Q: What does HSE06 give for a W vacancy in a stack of orthorhombic Hf0.5Zr0.5O2 between W(001) electrodes with 6.0 more O per nm² (in the electrode's outer plane at interface 1, at a site bonded to 2 O + 6 W, 7.5×10¹³ per cm²) (remark: one site in one model; includes another atom's leaving its site; includes a wider rearrangement of the stack; a hybrid's energy for a metal is a doubtful reference; not checked against measurements)?
A: The formation energy at the electrode's Fermi level (against bcc W) is 1.19 eV.

Q: What does r2SCAN give for As on Zn's site in MgZnO2 [Pmc21] (an ordered alloy)?
A: The d_min(As–O), q = +3 is 1.72 Å, the off-center displacement of As (charge state +3) is 0.02 Å, the d_min(As–O), q = +1 is 1.83 Å and the off-center displacement of As (charge state +1) is 0.04 Å.

Task: estimate the rev-vdW-DF2 result for the reaction Ti(CH3)2Cp2* → Ti(CH2)(CH3)Cp2* + H* on Si-terminated C54-TiSi2(111).
Answer: breaking C-H bond distance at the TS 1.46 Å, TS imaginary mode frequency with a frozen slab (absolute value) 1061 cm⁻¹, transition-state net Bader charge of the adsorbate -0.65 e and ZPE difference between transition state and initial state -0.10 eV

Q: What does harmonic transition-state theory on optB88-vdW//rev-vdW-DF2 give for the reaction Ta(N(CH3)2)2(NH2)* + H* → Ta(N(CH3)2)(NH2)* + HN(CH3)2* on N-terminated ε-TaN(10-11) (remark: the same calculation in rev-vdW-DF2 missed its lab check on barriers; the saddle is only one stage's, and another may be higher; DFT didn't follow the whole path)?
A: The common logarithm of the rate constant of the forward reaction in s⁻¹ per site, at 200 °C and unit coverages is -12.8, the common logarithm of the rate constant of the forward reaction in s⁻¹ per site, at 300 °C and unit coverages is -8.2, the common logarithm of the rate constant of the forward reaction in s⁻¹ per site, at 400 °C and unit coverages is -4.9 and the log10 k_b (s⁻¹ per site, unit coverages) at 300 °C is -2.1.